Task: estimate the DFT (r2SCAN) result for interstitial cobalt (Co_i) in D022 titanium trialuminide.
Answer: binding energy (BE) of one additional Co atom -0.97 eV, relaxation volume of one Co interstitial 14.4 Å^3 and Δμ_tot of the cell upon incorporation of a single Co atom 0.00 Bohr magnetons

Q: What does DFT (r2SCAN) give for interstitial cobalt (Co_i) in Zr3Ni6Al2 (Im-3m)?
A: The binding energy (BE) of one additional Co atom is -0.05 eV, the relaxation volume of one Co interstitial is 11.7 Å^3 and the Δμ_tot of the cell upon incorporation of a single Co atom is 0.00 Bohr magnetons.

Q: What does DFT (r2SCAN) give for interstitial cobalt (Co_i) in Zr3GaC (Cmcm)?
A: The binding energy (BE) of one additional Co atom is -2.04 eV, the relaxation volume of one Co interstitial is 13.2 Å^3 and the Δμ_tot of the cell upon incorporation of a single Co atom is 0.32 Bohr magnetons.

Task: estimate the DFT (r2SCAN) result for interstitial Co in wurtzite InP (P63mc).
Answer: binding energy (BE) of one additional Co atom -2.35 eV, relaxation volume of one Co interstitial 6.6 Å^3 and Δμ_tot of the cell upon incorporation of a single Co atom 1 Bohr magnetons

Task: estimate the DFT (r2SCAN) result for interstitial cobalt (Co_i) in A15 Nb3Te.
Answer: binding energy (BE) of one additional Co atom -3.27 eV, relaxation volume of one Co interstitial 18.2 Å^3 and Δμ_tot of the cell upon incorporation of a single Co atom 0.00 Bohr magnetons

Task: estimate the DFT (r2SCAN) result for interstitial cobalt (Co_i) in Ti4GaN2 (Cmcm).
Answer: binding energy (BE) of one additional Co atom -2.90 eV, relaxation volume of one Co interstitial 13.0 Å^3 and Δμ_tot of the cell upon incorporation of a single Co atom 0.00 Bohr magnetons